First-principles data

WVC2 (Pmm2)
functional: r2SCAN-L
volume: 10.0 A^3/atom

hexagonal NaBrCl<sub>2</sub> (P6<sub>3</sub>/mmc)
functional: PBEsol+D4
static k value: 7.5

orthorhombic V<sub>3</sub>ZrC<sub>4</sub> (Pmm2)
functional: PET-OMat-S (machine-learned potential)
remark: doubtful: it relaxed to a cell whose proportions differ from the given one's by over 8%
bulk modulus B<sub>0</sub>: 151 GPa

Ga3P2Sb (I-4m2), +2.4% biaxial strain in the (001) plane
functional: r2SCAN
lattice thermal conductivity at room temperature, averaged over x, y and z: 24.72 W m⁻¹ K⁻¹
basal-plane (⊥ c) lattice thermal conductivity at room temperature: 28.45 W m⁻¹ K⁻¹
isotropic average of the lattice thermal conductivity tensor at room temperature in the absence of isotopic disorder: 25.51 W m⁻¹ K⁻¹

rhombohedral ordered In<sub>0.5</sub>Ga<sub>0.5</sub>As (R3m)
functional: HSE03
calculated E<sub>g</sub>: 0.34 eV
experiment: In0.5Ga0.5As (alloy): band gap = 0.8 eV (polycrystal, 100 K, direct, n = 5e16 to 2.5e18 cm-3, photoconductivity)

In3Ga5P2As6 (R3m), at 1 GPa
functional: r2SCANh+SOC
calculated E<sub>g</sub>^dir: 0.772 eV

Na3WO3F3 (R3)
functional: PBEsol
second-order elastic constant C<sub>33</sub>: 66.61 GPa
second-order elastic constant C<sub>44</sub>: 25.75 GPa
Voigt-Reuss-Hill Poisson ratio ν<sub>VRH</sub>: 0.274
longitudinal sound velocity v<sub>l</sub> (polycrystalline): 4.257 km s⁻¹
transverse elastic wave velocity in the polycrystal: 2.376 km s⁻¹
θ<sub>D</sub>^el: 331.8 K

monoclinic ordered TlI<sub>0.25</sub>Cl<sub>0.75</sub> (Cm)
functional: rVV10
volume: 33.1 A^3/atom